Computed values

- an O vacancy near the interface of amorphous Al2O3 on amorphous InGa3Zn2O8, 1.1 Å into the amorphous InGa3Zn2O8 from interface 1: TASK (remark: one site in one model; one charge is only metastable; the glass itself may hold the carrier; a lower structure may be missing; the same calculation in HSE06 missed its lab check) +2/0 trap level above the valence band edge of amorphous InGa₃Zn₂O₈ 2.79 eV
- oxygen vacancy (V_O) close to the interface between amorphous HfO₂ and amorphous InGa₃Zn₂O₈, 0.7 Å into the amorphous InGa3Zn2O8 from interface 2, at a site bonded to 1 Ga + 1 Hf + 1 Zn: r2SCAN (remark: one site in one model; one charge is only metastable; not converged with the cell's size; a lower structure may be missing; the same calculation in HSE06 missed its lab check) +2/+1 trap level above the valence band edge of amorphous InGa₃Zn₂O₈ 2.86 eV